DFT results

With BEEF-vdW, we obtain for Cl2CuLi4N in Immm an average volume per atom of 16 Å^3/atom.
With DFT (LDA), we obtain for BiGaO4 in Cmmm ([100]–[001] shear strain: +4.5%) an E_strained − E_unstrained of 4.566 meV per atom and a shear stress of 2.781 GPa.
With DFT-PBEsol, we obtain for GaTi5 in Cmmm an average volume per atom of 16 Å^3/atom.
Calculations on Cu2S2SeSi in Imm2 with DFT-r2SCAN yield an average volume per atom of 19 Å^3/atom.
With MACE-MPA-0 (machine-learned potential), we obtain for Ba3Lu2O7 in I4/mmm an average volume per atom of 17 Å^3/atom.
Calculations on Ge3PbS2Se4Sn2 in Amm2 with rev-vdW-DF2 (remark: doubtful: the gap is so narrow that the bands may be inverted) yield a direction-averaged hole mass m_h (harmonic mean) of 0.179 m_0.
With DFT-PBEsol, we obtain for HfTiSi2O8 in I-4m2 a speed of sound (shear waves, polycrystal) of 4.451 km s⁻¹ and a Θ_D (elastic) of 681.5 K.
With B1WC, we obtain for AlBN2 in R3m a calculated electronic band gap of 4.4 eV.
Calculations on SrSc3Zn2 in P4/mmm with DFT-r2SCAN yield a resistivity ρ at 300 K of 48 μΩ·cm.
With r2SCAN+D3(BJ), we obtain for BiKO6Y2 in R3 (at 8 gigapascals) a calculated lowest direct bandgap of 2.419 eV.
With r2SCAN+D3(BJ), we obtain for AlFBrI in R3m an E_f of -1.4 eV per atom.
Calculations on CdF6Na2Zn in Fm-3m with HLE17 (remark: doubtful) yield a direction-averaged hole mass m_h (harmonic mean) of 1.186 m_0.
With DFT-r2SCAN, we obtain for delta′-NNb ([0001] axis strained uniaxially by +1.6%) a mean ε_trans of -0.290 %.
With PET-OMAD-S (machine-learned potential), we obtain for Ba2Sr2Zn4Si3Ge in I4mm an E_f of -0.4 eV per atom.
With r2SCAN50, we obtain for CrF6Y in R-3 (in the unit cell of BiCrF6) a magnetic moment of 0.4 μB/atom.
Calculations on Mo2Se5Te3W2 in P3m1 with r2SCAN+rVV10 yield an E_f of -0.5 eV per atom.
With GFN1-xTB (tight binding), we obtain for hcp Ru ([11-20] axis strained uniaxially by +3%) a lowest ω_opt(Γ) (< 0 if imaginary) of 150.3 1/cm.
With DFT-HSE06, we obtain for CoTi2 in I4/mcm (in the unit cell of Zr2Co) (remark: without LO-TO splitting) a highest optical phonon frequency at Γ of 229 1/cm.
Calculations on HfO8SnZr2 in P-42m with DFT-HSE06 yield a calculated electronic band gap of 5.6 eV.
Calculations on MoPt4 in I4/m ((001) plane strained biaxially by -0.5%) with PET-OMat-S (machine-learned potential) yield an E_strained − E_unstrained of 0.704 meV per atom and a mean in-plane stress (negative in compression) of -1.501 GPa.
Calculations on ordered In0.5Ga0.5As in Cm with DFT-PBEsol yield a lowest ω_opt(Γ) (< 0 if imaginary) of 38.74 1/cm.
With DFT-HSE06, we obtain for fluorite-type O2Sn a calculated lowest direct bandgap of 3.329 eV and an energy difference ΔE with respect to the Cc phase of -74.30 meV per atom. Experimentally, O2Sn (P42/mnm) has a band gap of 3.6 eV (n-type).
With DFT-HSE06, we obtain for WVGe2Si2 in Amm2 a DOS within ~0.2 eV of E_F of 0.278 states/eV per atom.
With DFT-PBEsol, we obtain for CsF2I in P63/mmc an electron effective mass of 0.89 m_0.